DFT results

[hybrid DFT (HSE06)] As4CdSi2Zn [I-4, No. 82]: enthalpy of mixing ΔH_mix from the I-42d end members ZnSiAs2 and CdSiAs2 = 9.952 meV per atom